## Ag5Ti2F13 (No. 12), (001) plane strained biaxially by +1.5%
DFT-PBEsol results
unit cell dimension a: 11.40 Å
unit-cell parameter b: 5.819 Å
c: 8.209 Å
mass density: 5.404 g/cm^3
mean nearest-neighbor separation: 2.061 Å
minimum distance from Ag to its nearest neighbors: 2.348 Å

## Sr2BiTaO6 (No. 38)
DFT-PBEsol results
unit cell dimension a: 8.130 Å
unit-cell parameter b: 6.154 Å
mass density: 6.631 g/cm^3
mean nearest-neighbor separation: 2.074 Å
minimum distance from Bi to its nearest neighbors: 2.205 Å
longest Bi bond length in the first coordination shell: 2.359 Å

## InAlAsSb (No. 25)
DFT-PBEsol results
unit cell dimension a: 4.300 Å
unit-cell parameter b: 4.342 Å
c: 6.106 Å
mass density: 4.930 g/cm^3
mean nearest-neighbor separation: 2.584 Å

## YInAlN3 (No. 44)
DFT-PBE results
unit cell dimension a: 3.213 Å
unit-cell parameter b: 4.725 Å
c: 9.648 Å
mass density: 6.183 g/cm^3
mean nearest-neighbor separation: 2.192 Å

## GaAl2BN4 (No. 156), at 6 GPa
DFT-PBEsol results
unit cell dimension a: 2.986 Å
c: 9.692 Å
mass density: 4.228 g/cm^3
mean nearest-neighbor separation: 1.758 Å
minimum distance from Ga to its nearest neighbors: 1.878 Å
longest Ga bond length in the first coordination shell: 1.916 Å

## InCu7O4 (P2/m), -1.5% uniaxial strain along [001]
DFT-PBE results
unit cell dimension a: 4.462 Å
unit-cell parameter b: 5.969 Å
c: 6.731 Å
mass density: 5.856 g/cm^3
mean nearest-neighbor separation: 1.917 Å
minimum distance from In to its nearest neighbors: 2.473 Å

## WVO4 (No. 65), spin-paired calculation
DFT-PBE results
unit cell dimension a: 6.705 Å
unit-cell parameter b: 6.860 Å
c: 2.775 Å
mass density: 7.774 g/cm^3
mean nearest-neighbor separation: 1.957 Å

## MgSn3O4 (P4mm), at 2 GPa
PBE+D3(BJ) results
unit cell dimension a: 3.853 Å
c: 8.730 Å
mass density: 5.694 g/cm^3
mean nearest-neighbor separation: 2.137 Å
minimum distance from Mg to its nearest neighbors: 1.975 Å
longest Mg bond length in the first coordination shell: 1.975 Å

## CSn5 (No. 44), at 2 GPa
DFT-PBEsol results
unit cell dimension a: 4.128 Å
unit-cell parameter b: 12.68 Å
c: 6.042 Å
mass density: 6.357 g/cm^3
mean nearest-neighbor separation: 2.397 Å
mean radius of the first coordination shell around the tin site: 2.603 Å

## face-centered cubic rhodium, at 3 GPa
DFT-PBEsol results
unit cell dimension a: 3.771 Å
mass density: 12.75 g/cm^3
mean nearest-neighbor separation: 2.666 Å
minimum distance from Rh to its nearest neighbors: 2.666 Å
longest Rh bond length in the first coordination shell: 2.666 Å
relative volume change: -0.981 %
experiment: Rh (Fm-3m) at ambient pressure: density = 12.44 g/cm³ (at STP); Rh (fcc, Fm-3m) at ambient pressure: a = 3.8 Å (298 K)

## Ba2Mn2Sb3Bi (No. 71)
DFT-PBE results
unit cell dimension a: 4.489 Å
unit-cell parameter b: 4.561 Å
c: 24.48 Å
mass density: 6.355 g/cm^3
mean nearest-neighbor separation: 3.077 Å
minimum distance from Sb to its nearest neighbors: 2.741 Å

## IrCo9Al2 (No. 164), at 2.5 GPa
DFT-PBEsol results
unit cell dimension a: 3.958 Å
c: 9.761 Å
mass density: 9.736 g/cm^3
mean nearest-neighbor separation: 2.369 Å
⟨d⟩ from the Ir site to its 14 NNs: 2.591 Å

## Ba3Ag2 (No. 148), uniaxial strain ε = -1% along [11-20]
DFT-PBEsol results
unit cell dimension a: 10.31 Å
c: 19.04 Å
mass density: 5.382 g/cm^3
mean nearest-neighbor separation: 3.235 Å
minimum distance from Ba to its nearest neighbors: 3.339 Å
longest Ba bond length in the first coordination shell: 4.046 Å

## ordered Hf0.5Ti0.5O2 (No. 119)
DFT-PBEsol results
unit cell dimension a: 3.878 Å
c: 10.03 Å
mass density: 6.396 g/cm^3
mean nearest-neighbor separation: 1.978 Å
minimum distance from Ti to its nearest neighbors: 1.968 Å
longest Ti bond length in the first coordination shell: 1.975 Å
experiment: Hf0.5Ti0.5O2 (Pbcn): density = 7.21 g/cm³

## K3BaSe2Br (No. 123)
DFT-PBEsol results
unit cell dimension a: 6.523 Å
c: 6.449 Å
mass density: 2.980 g/cm^3
mean nearest-neighbor separation: 3.230 Å

## chalcopyrite silver indium selenide, at 3 GPa
DFT-PBEsol results
unit cell dimension a: 5.970 Å
c: 11.66 Å
mass density: 6.086 g/cm^3
mean nearest-neighbor separation: 2.562 Å
minimum distance from Ag to its nearest neighbors: 2.559 Å
longest Ag bond length in the first coordination shell: 2.559 Å
experiment: AgInSe2 (chalcopyrite, I-42d) at ambient pressure: a = 6.1, c = 11.68 Å, density = 5.81 g/cm³ (X-ray)